{"compound": "K2PuNb3O12", "space_group": "R-3m", "method": "HSE", "calculated electronic band gap [eV]": 2.48}
{"compound": "CoNi", "space_group": "C2/m", "method": "r²SCAN", "ħω_p [eV]": 6.95, "Fermi velocity vF (rms) [×10⁵ m/s]": 4.84, "λ × ρ0 [×10⁻¹⁶ Ω m²]": 6.72, "ωp,min [eV]": 6.52, "largest intraband plasma frequency [eV]": 7.45, "resistivity–mean free path product along the best axis [×10⁻¹⁶ Ω m²]": 5.44}
{"compound": "KPdNpTe3", "space_group": "P21/m", "method": "r2SCAN+rVV10", "D(EF) with spin-orbit interaction [per eV per atom]": 0.32}
{"compound": "Rb2LaNpO6", "space_group": "Fm-3m", "method": "r²SCAN", "formation energy per atom [eV atom⁻¹]": -2.83}
{"compound": "Sc3Ru3Sn2Si", "space_group": "P-62m", "method": "r²SCAN", "absolute value of eQV_zz/h at the ruthenium nucleus [MHz]": 58.9, "highest ν_NQR(Ru) [MHz]": 17.6, "principal EFG component Vzz at the Sn site [×10²¹ V/m²]": 9.66, "EFG asymmetry (Sn)": 0.00, "principal EFG component Vzz at the Si site [×10²¹ V/m²]": -0.65, "EFG asymmetry (Si)": 0.00}
{"compound": "Sr3In8Ga3", "space_group": "Immm", "method": "r²SCAN", "ε2^inter(3 eV)": 13, "ε2^inter(5 eV)": 3.4}
{"compound": "Sr2AgFe2N3", "space_group": "C2/c", "method": "r²SCAN", "pressure coefficient of the band gap dE_g/dP [meV/GPa]": -13.2, "calculated change in band gap per unit volumetric strain [eV]": 1.07, "calculated volume deformation potential of the minimum direct band gap [eV]": 0.78, "volume scaling exponent of the magnetic moment": 0.65, "incompressibility K [GPa]": 81.4}
{"compound": "CrTi3Sb2(PO4)6", "space_group": "P1", "method": "r2SCAN+U shifted to the HSE06 gap", "long-wavelength limit of the optical refractive index n∞": 2.01, "electronic dielectric constant": 4.03, "real refractive index (589 nm)": 1.71, "optical anisotropy Δn in the long-wavelength limit": 0.263, "Δn at 589 nm": 0.510, "direct-transition absorption onset at α = 1 × 10⁴ cm⁻¹ [eV]": 1.29}